Computed values

RuCoNiGe$_6$ (space group Imm2)
functional: r²SCAN+rVV10
near-Fermi-level density of states (DOS, window half-width ≈ 0.2 eV): 0.398 states/eV per atom

Ba$_2$AgAuBi$_2$ (space group P$\bar{6}$m2)
functional: DFT-PBE
a: 4.992 Å
cell length c: 9.474 Å
ρ: 8.100 g/cm3
average nearest-neighbor distance: 3.163 Å
smallest interatomic separation: 2.882 Å

ordered Sn$_{0.5}$Si$_{0.5}$O$_2$ (space group Cmmm), (010)-oriented surface, 12.9 Å film
functional: r²SCAN+D3(BJ)
VBM depth below vacuum: 7.59 eV

FeNi$_3$B$_4$ (space group Pm), Mo substituting for Fe (Mo$_\text{Fe}$), 1 in 4
functional: DFT-PBEsol
a: 3.950 Å
b: 2.971 Å
cell length c: 5.725 Å
average distance from the dopant site to its 7 nearest neighbors: 2.202 Å
change in average atomic volume: 2.507 %